Simulation summary

| Compound | Symmetry | Case | measured | Theory | Remark | Result |
|---|---|---|---|---|---|---|
| Al2PdGe2 | P-3m1, No. 164 | - | - | DFT-PBE | doubtful: it includes the strain energy of another functional's geometry | E_f -0.10 eV/atom |
| CuPtCoRu | P4mm, No. 99 | - | - | r2SCAN+rVV10 | - | electronic density of states near the Fermi level (within about 0.2 eV) 0.962 states/eV per atom; avg. Fermi velocity v_F 3.405 10⁵ m/s; spin polarization near E_F 15.14 %; largest local spin magnetic moment μ_spin 1.773 μ_B |
| CoPdNi2 | I4/mmm | - | - | SevenNet-0 (machine-learned potential) | - | V/N 12.1 Å^3/atom |
| Ge3Si2 | R3m, No. 160 | +3% biaxial strain in (100), no Poisson relaxation | - | GFN1-xTB (tight binding) | - | computed minimum direct energy gap 0.246 eV |
| TaHfC2 | R-3m, No. 166 | - | - | PET-OMAD-S (machine-learned potential) | - | E_f -0.91 eV/atom |
| CuTa | R-3m, No. 166 | - | - | DFT (r2SCAN) | doubtful: it includes the strain energy of another functional's geometry | E − E(P63/mmc) -295.2 meV/atom |
| Nb | Im-3m | - | C44 28.7 GPa (bcc, 298 K), Poisson's ratio 0.399 (bcc), longitudinal speed of sound 5100 m/s (bcc, 293 K), transverse speed of sound 2.149 km/s (cubic, 0 K), Debye temperature 275 K (low-temperature value) | DFT-PBE | - | elastic stiffness constant C44 15.10 GPa; Poisson's ratio from the Hill-averaged bulk and shear moduli 0.426; polycrystalline P-wave velocity 4.923 km/s; transverse wave speed c_T in a polycrystalline solid 1.766 km/s; Debye temperature Θ_D from the average sound velocity 227.0 K |
| CoNiSi2 | P4/mmm, No. 123 | - | - | optB88-vdW | - | electronic density of states near the Fermi level (within about 0.2 eV) 0.524 states/eV per atom; avg. Fermi velocity v_F 4.219 10⁵ m/s |
| Cd2AsI | P3m1, No. 156 | - | - | DFT-PBE | without LO-TO splitting | highest phonon wavenumber at q = 0 (without LO–TO splitting) 201 cm⁻¹ |
| Al3Ag | Pm-3m, No. 221 | - | - | PET-MAD-S 1.6 (machine-learned potential) | - | VRH shear modulus G 35.86 GPa; VRH-averaged elastic modulus E 95.59 GPa; elastic stiffness constant C11 150.7 GPa; elastic stiffness constant C12 67.50 GPa; elastic stiffness constant C44 32.48 GPa; Poisson's ratio from the Hill-averaged bulk and shear moduli 0.333 |
| CrVSi2 | P21, No. 4 | - | - | PET-OMat-S (machine-learned potential) | without LO-TO splitting | highest phonon wavenumber at q = 0 (without LO–TO splitting) 464 cm⁻¹ |
| Li5Cl4Br | I4/mmm, No. 139 | P = 8 GPa | - | HSE03 | - | computed minimum direct energy gap 7.256 eV |
| ZrTiN | Pmn21 | - | - | DFT-PBE | - | E_f -1.24 eV/atom |
| In2ZnSe4 | Ama2, No. 40 | - | - | DFT-PBEsol | - | E_f -0.55 eV/atom |
| Sn2CuAu | R-3, No. 148 | ε_biax = +1% in the (0001) plane | - | DFT (LDA) | - | V/N 20.2 Å^3/atom |
| CuCdSSe | Pmm2, No. 25 | - | - | DFT-PBEsol | - | crystal density 5.418 g/cm3; mean distance to the closest neighbouring atom 2.346 Å; unit cell dimension a 3.910 Å; b 3.914 Å; c-axis length 5.747 Å; ⟨d⟩ from the Cu site to its 4 NNs 2.317 Å |